{"compound": "Fe8Al3", "space_group": "R-3m, no. 166", "system": "no spin", "method": "r2SCAN", "cell parameter a [Å]": 3.919, "lattice parameter c [Å]": 26.96, "density [g/cc]": 7.331, "mean NN distance [Å]": 2.397}